## orthorhombic Ba2SrS3 in Immm
DD-PBE0 results
calculated smallest valence-to-conduction band gap at the same k-point: 3.950 eV

## orthorhombic Be2CdS2Se in Cmc21
PET-OMAD-S (machine-learned potential) results
V/N: 18 Å3/atom

## hexagonal Mn2Pb in P63/mmc
r2SCAN meta-GGA results
total magnetic moment per atom: 2.6 μB per atom

## tetragonal Ge2Si in I-4m2
PET-OMAD-S (machine-learned potential) results
Tr(κ_L)/3 at 300 K: 43.03 W m-1 K-1
κ_L perpendicular to c at 300 K: 47.80 W m-1 K-1
phonon thermal conductivity along the c-axis at 300 K: 33.50 W m-1 K-1
mean κ_lat of the monoisotopic crystal at T = 300 K: 48.30 W m-1 K-1

## W7Ag in C2/m
HISS results
V/N: 16 Å3/atom

## rhombohedral HgSnF6 in R-3
HSE06+BSE results
lowest direct exciton binding energy: 1.568 eV
refractive index at 589 nm including excitonic effects: 1.631

## AgCu2PSe4 in I-42m
r2SCAN meta-GGA results
min. optical phonon freq. at Γ (imag. as negative): 20.60 cm⁻¹

## cubic Sr4Ag in Pm-3m
DFT-LDA results
min. optical phonon freq. at Γ (imag. as negative): 40.48 cm⁻¹